Calculated properties

HLaO in P4/nmm, conduction-band electrons | HSE06 + spin-orbit coupling | highest power factor over relaxation time (600 K): 15 ×10¹⁰ W/(m K² s) | highest power factor over relaxation time (900 K): 30 ×10¹⁰ W/(m K² s)